gaseous Ag(C2H4)⁻, singlet, in loosely held pieces, anion of: (ethylene)silver
functional: ωB97X-D3(BJ)
shortest d(Ag–C): 4.124 Å

gaseous [AgEt]2
functional: PBE0-D3(BJ)
minimum Ag-C distance from the central atom to a ligand: 2.100 Å
max. Ag-C bond length (central atom to ligand): 2.501 Å
intrinsic atomic orbital charge on the central Ag: 0.34 e
net Bader charge on the Ag center: 0.20 e
d(M···M), M = central atom: 2.671 Å